Formula  Case  Theory  Saddle-point distance R(F···H) of the bond formed in the reaction [Å]  Saddle-point distance R(C···H) of the bond broken in the reaction [Å]  Saddle-point distance R(C···F) of the bond broken in the reaction [Å]  Lower limit of the transition-state imaginary vibrational frequency [cm-1]
otherwise H-covered 4H-SiC(000-1)  reaction F* + H* → HF(g) (recombinative desorption) at two neighbouring top atoms (C-F and C-H), 0.98 nm² cell  r2SCAN+rVV10  1.26  1.30  2.83  1392